DFT results

gallium zinc oxide (amorphous, 5 Ga per 1 Zn), Ga atom (bonded to 5 O at 1.87 to 2.01 Å), defect-free, melt-quenched sample 8; HSE06 on r2SCAN geometries (remark: such values missed their lab check; a learned potential made the glass); quadrupole interaction constant C_Q of the ⁷¹Ga nucleus: 24.5 MHz
amorphous In-Ga-Zn oxide (In:Ga:Zn = 1:4:1), Ga atom (bonded to 5 O at 1.82 to 2.09 Å), defect-free, quenched sample 4; r2SCAN meta-GGA (remark: such values missed their lab check; a learned potential made the glass); quadrupole interaction constant C_Q of the ⁷¹Ga nucleus: 19.5 MHz; EFG asymmetry parameter η: 0.40
Ga<sub>2</sub>O<sub>3</sub> in the amorphous phase, Ga atom (bonded to 4 O; 3.92 Å from the defect) at interstitial H (charge -1; as H on metal; nearest metals Ga at 1.5 Å, Ga at 2.6 Å, Ga at 2.6 Å, Ga at 2.7 Å and Ga at 3.4 Å); LAK on r2SCAN geometries (remark: such values missed their lab check; a learned potential made the glass; usually not the lowest form at this charge); quadrupole interaction constant C_Q of the ⁷¹Ga nucleus: -13.2 MHz
amorphous Ga-Zn oxide (Ga:Zn = 2:1), Ga atom (neighbours O at 1.89, 1.90, 2.08 and 2.12 Å; H at 1.63 Å; nearest metal Ga at 2.96 Å; 1.63 Å from the defect) at an O vacancy holding one H (charge -1; as H on metal; the missing O was bonded to 2 Ga and 1 Zn; nearest metals Ga at 1.6 Å, Zn at 1.8 Å, Ga at 3.1 Å, Zn at 3.4 Å and Ga at 3.5 Å); LAK on r2SCAN geometries (remark: such values missed their lab check; a learned potential made the glass; metals trap two of the electrons); quadrupole interaction constant C_Q of the ⁷¹Ga nucleus: -23.8 MHz; EFG asymmetry parameter η: 0.38
gallium zinc oxide (amorphous, 1 Ga per 1 Zn), Ga atom (bonded to 4 O; 3.55 Å from the defect) at an O vacancy holding one H (charge -1; as H on metal; the missing O was bonded to 2 Ga and 1 Zn; nearest metals Ga at 1.7 Å, Ga at 2.0 Å, Zn at 2.2 Å, Ga at 3.6 Å and Ga at 3.6 Å); r2SCAN meta-GGA (remark: such values missed their lab check; a learned potential made the glass; metals trap two of the electrons); quadrupole interaction constant C_Q of the ⁷¹Ga nucleus: -21.7 MHz; EFG asymmetry parameter η: 0.48
indium gallium oxide (amorphous, 1 In per 5 Ga), Ga atom (bonded to 4 O; 2.68 Å from the defect) at interstitial H (charge -1; as a hydroxyl; nearest metals Ga at 2.4 Å, Ga at 2.6 Å, Ga at 2.7 Å, Ga at 2.7 Å and Ga at 2.8 Å); r2SCAN meta-GGA (remark: such values missed their lab check; a learned potential made the glass; metals trap two of the electrons, and in HSE06 such forms are almost never as stable as charge +1); quadrupole interaction constant C_Q of the ⁷¹Ga nucleus: 18.1 MHz; EFG asymmetry parameter η: 0.68
amorphous 1:3:2 indium-gallium-zinc oxide, Ga atom (bonded to 4 O; 3.68 Å from the defect) at interstitial H (charge -1; as H on metal; nearest metals Zn at 1.7 Å, Zn at 1.7 Å, Ga at 2.6 Å, Ga at 3.0 Å and Zn at 3.6 Å); LAK on r2SCAN geometries (remark: such values missed their lab check; a learned potential made the glass; usually not the lowest form at this charge); quadrupole interaction constant C_Q of the ⁷¹Ga nucleus: 16.3 MHz
indium gallium oxide (amorphous, 1 In per 2 Ga), Ga atom (bonded to 4 O at 1.81 to 1.86 Å), defect-free, melt-quenched sample 8; HSE06 on r2SCAN geometries (remark: such values missed their lab check; a learned potential made the glass); quadrupole interaction constant C_Q of the ⁷¹Ga nucleus: 14.4 MHz
amorphous 2:3:1 indium-gallium-zinc oxide, Ga atom (with a share of the trapped electrons; neighbours O at 1.87, 1.88 and 1.95 Å; nearest metal In at 2.68 Å; 1.64 Å from the defect) at an O vacancy (charge 0; the missing O was bonded to 1 In and 2 Ga; nearest metals Ga at 1.6 Å, In at 1.7 Å, Ga at 2.2 Å, Zn at 2.9 Å and In at 3.1 Å); LAK on r2SCAN geometries (remark: such values missed their lab check; a learned potential made the glass); quadrupole interaction constant C_Q of the ⁷¹Ga nucleus: 17.9 MHz; EFG asymmetry parameter η: 0.82
amorphous In-Ga-Zn oxide (In:Ga:Zn = 3:2:1), Ga atom (bonded to 4 O; 2.35 Å from the defect) at interstitial H (charge -1; as a hydroxyl; nearest metals Ga at 2.3 Å, Zn at 2.6 Å, In at 2.7 Å, Ga at 2.7 Å and Ga at 3.0 Å); r2SCAN meta-GGA (remark: such values missed their lab check; a learned potential made the glass; it may ionize in a larger cell; metals trap two of the electrons, and in HSE06 such forms are almost never as stable as charge +1); quadrupole interaction constant C_Q of the ⁷¹Ga nucleus: -16.2 MHz; EFG asymmetry parameter η: 0.50
amorphous In-Ga oxide (In:Ga = 1:1), Ga atom (bonded to 4 O; 3.06 Å from the defect) at interstitial H (charge -1; as a hydroxyl; nearest metals Ga at 2.6 Å, In at 2.7 Å, In at 2.9 Å, In at 2.9 Å and Ga at 2.9 Å); r2SCAN meta-GGA (remark: such values missed their lab check; a learned potential made the glass; metals trap two of the electrons, and in HSE06 such forms are almost never as stable as charge +1); quadrupole interaction constant C_Q of the ⁷¹Ga nucleus: -31.2 MHz; EFG asymmetry parameter η: 0.05